{"compound": "amorphous InGaZnO4 with a low mass density of 5.24 g cm⁻³", "system": "O atom (bonded to 2 Ga and 1 Zn at 1.81 to 1.95 Å), defect-free, melt-quenched sample 8", "method": "r²SCAN with semicore states", "remark": "such values missed their lab check; a learned potential made the glass", "¹⁷O C_Q [MHz]": 3.97}